First-principles data

c-Si, interstitial ruthenium (Ru<sub>i</sub>), charge 0, spin 1, about Td symmetry, nucleus: Ru with 10 Si at 2.43 to 2.74 Å, part of the defect and with the most spin by PBEsol on HSE06 geometries → net spin on the atom (in its Voronoi cell) 0.707 electrons
amorphous 1:1:2 indium-gallium-zinc oxide, O atom (bonded to 2 Ga and 1 Zn; 3.08 Å from the defect) at interstitial H (charge +1; as a hydroxyl; nearest metals Zn at 2.2 Å, Zn at 2.5 Å, In at 2.6 Å, In at 2.8 Å and In at 2.8 Å) by r2SCAN (remark: such values missed their lab check; a learned potential made the glass) → quadrupole coupling C_Q of ¹⁷O 5.53 MHz, field-gradient asymmetry η 0.18
β-Si<sub>3</sub>N<sub>4</sub>(0001) with NH<sub>2</sub> and NH coverages of 6.0 and 6.0 nm⁻², etch step (*N)2GeF2 + HF(g) + H2O(g) → (*N)GeF3···*NH + H2O(g) (HF adding across the Ge-N back bond, with H2O as the proton's relay; once the site has reacted with 1 HF; Ge in place of the reacting Si atom; the site also has a dative bond to *NH2), supercell cross-section 1.50 nm² by transition-state theory on RPBE//r2SCAN+rVV10 (remark: r2SCAN+rVV10 missed its lab check on barriers; a lower adsorbed state, with the proton already passed, may exist) → log10 of the rate constant of crossing the barrier in s⁻¹ (from the adsorbed state, 25 °C) -6.1, log10 of the rate constant of crossing the barrier in s⁻¹ (from the adsorbed state, 250 °C) 1.2, log10 of the rate constant of crossing the barrier in s⁻¹ (from the adsorbed state, 600 °C) 5.1
an O vacancy near the interface of amorphous Al2O3 on amorphous SiO2, 2.1 Å into the amorphous Al2O3 from interface 1, at a site bonded to 3 Al by HSE06 (remark: one site in one model; an unsure charge correction; a lower structure may be missing; this method missed its lab check) → transition level above valence band of amorphous Al2O3 (+2/0) 3.87 eV, transition level below conduction band of amorphous Al2O3 (+2/0) 1.57 eV, transition level above valence band of amorphous SiO2 (+2/0) 4.39 eV, transition level below conduction band of amorphous SiO2 (+2/0) 3.08 eV
fluorosilicate glass (SiOF) with 7% F (modelled as Si36F8O68), one triplet O2 molecule, at one cell's bottleneck, in a ring of 7 Si and 7 O atoms, centred 2.06 Å from the nearest atom of the undisturbed glass, closest contact O to O 2.57 Å by r2SCAN+rVV10 (remark: the glass is a bond-switching model; the search can miss sites where the gas takes an electron or reacts) → length of the hop over the barrier 5.5 Å, largest net move of an atom of the glass in the hop over the barrier 0.4 Å, barrier of that single hop from its shallower side (at coarser settings) 0.25 eV, barrier of that single hop from its deeper side (at coarser settings) 0.67 eV
amorphous 2:1:1 indium-gallium-zinc oxide, O atom (bonded to 3 In and 1 Ga; 3.80 Å from the defect) at an O vacancy holding one H (charge +1; as H on metal; the missing O was bonded to 3 In and 1 Zn; nearest metals In at 1.9 Å, In at 2.2 Å, In at 2.3 Å, Ga at 3.5 Å and Zn at 3.5 Å) by HSE06 on r2SCAN geometries (remark: such values missed their lab check; a learned potential made the glass; includes a lasting rearrangement of the glass) → quadrupole coupling C_Q of ¹⁷O -1.32 MHz
non-crystalline Ga<sub>2</sub>O<sub>3</sub>, Ga atom (neighbours O at 1.82, 1.83, 1.88 and 1.96 Å; nearest metal Ga at 3.16 Å; 2.49 Å from the defect) at interstitial H (charge +1; as a hydroxyl; nearest metals Ga at 2.5 Å, Ga at 2.7 Å, Ga at 2.8 Å, Ga at 2.8 Å and Ga at 2.8 Å) by LAK on r2SCAN geometries (remark: such values missed their lab check; a learned potential made the glass) → quadrupole coupling C_Q of ⁷¹Ga 23.6 MHz, field-gradient asymmetry η 0.83
180° domain wall on (100) in polar orthorhombic (Pca21) ZrO<sub>2</sub>, with the tetragonal pattern reversed and the polar layers in register, strained across the polar axis by 0% along a and +3% along b by r2SCAN+rVV10 → mean bond length of Zr (inside a domain) 2.175 Å, mean bond length of Zr (at the wall) 2.181 Å, mean bond length of Zr (at the moving wall's transition state) 2.175 Å
an isolated pair of neutral Ne and Ba atoms, lowest electronic state found, relative to the separate atoms by scalar-relativistic PBE0 (remark: not checked against measurements) → interaction energy (0.6 Å apart) 622.1 eV, interaction energy (0.7 Å apart) 384.5 eV, interaction energy (0.8 Å apart) 235.9 eV, interaction energy (0.9 Å apart) 145.8 eV, interaction energy (1 Å apart) 92.59 eV, interaction energy (1.1 Å apart) 60.86 eV
the gas-phase reaction Hf(MeCp)(OiPr)3 → Hf(MeCp)(OH)(OiPr)2 + propene by PBE0-D3(BJ) (remark: not checked against measurements) → activation enthalpy at 298 K (one step) 257.3 kJ/mol, activation entropy at 298 K and 1 bar (one step) 9 J/(mol K)
van der Waals heterostructure of monolayer InSe on polar monolayer Ga<sub>2</sub>Te<sub>3</sub> (α-In<sub>2</sub>Se<sub>3</sub> structure), (1×1)/(1×1) cell, lattice mismatch taken up by the polar layer, its dipole and fourfold-coordinated side facing InSe by HSE06 on r2SCAN+rVV10 geometries (remark: not checked against measurements) → theoretical band gap 0.38 eV
the gas-phase dissociation Ga(iPr)3 → Ga(iPr)2 + iPr by PBE0-D3(BJ)//ωB97X-D3(BJ) (remark: not checked against measurements) → bond dissociation energy at 0 K 2.60 eV
rutile SnO<sub>2</sub>, magnesium on the tin site (MgSn), charge -2, atom: Sn with 6 O at 2.01 to 2.11 Å, 3.1 Å from the defect by r2SCAN → Bader charge of Sn (ground state) 2.56 e, change in the Bader charge of Sn (from the perfect crystal) -0.02 e
Al<sub>3</sub>Ni (space group Pnma), nickel vacancy defect (VNi) by r2SCAN (remark: not checked against measurements; a lower path may exist) → migration volume (along a) 7.2 Å³, Vineyard attempt frequency (along a) 68 THz, magnitude of the saddle's imaginary frequency (along a) 3.2 THz
amorphous 2:1:3 indium-gallium-zinc oxide, O atom (bonded to 1 In, 1 Ga and 2 Zn; 3.43 Å from the defect) at interstitial H (charge -1; as a hydroxyl; nearest metals In at 2.5 Å, Zn at 2.7 Å, In at 2.8 Å, In at 2.8 Å and In at 3.1 Å) by LAK on r2SCAN geometries (remark: such values missed their lab check; a learned potential made the glass; it may ionize in a larger cell; metals trap two of the electrons, and in HSE06 such forms are almost never as stable as charge +1; includes a lasting rearrangement of the glass) → quadrupole coupling C_Q of ¹⁷O -2.49 MHz
bare Ru(0001), Cl atom (bonded to 3 Ru of the surface) of the adsorbed product of the step MoO2Cl2 → MoO2Cl* + Cl*, coverage 0.99 per nm² by r2SCAN+rVV10 (remark: the product may have lower forms) → shortest bond length Cl-Ru (to the surface) 2.45 Å, longest bond length Cl-Ru (to the surface) 2.48 Å, height above the adsorbate-free surface's top heavy atom 1.9 Å